Computed values

wurtzite AlN, Y_Al–V_N center, charge -1, spin 1, about Cs symmetry, nucleus: Al with 4 N at 1.86 to 1.90 Å, 5.32 Å from the atom with the most spin, mean of 2 alike by HSE06 hybrid DFT (remark: the ground state is unsure) → quadrupole coupling constant CQ(²⁷Al) 2.29 MHz, η 0.87, Voronoi spin population of the atom 0.011 electrons, s contribution to the site's PAW-sphere spin magnetisation 0.004 electrons, p-orbital spin population in the atom's PAW sphere 0.004 electrons, d-orbital spin population in the atom's PAW sphere 0.001 electrons